DD-RSH-CAM run on ordered Mg0.75Cd0.25Te [P-43m], Re incorporated on the Mg sublattice, chemically ordered alloy finished: shortest Re–Te bond length, q = 0 = 2.78 angstrom, Δr(Re) from the lattice site, q = 0 = 0.00 angstrom, shortest Re–Te bond length, q = -1 = 2.75 angstrom, Δr(Re) from the lattice site, q = -1 = 0.00 angstrom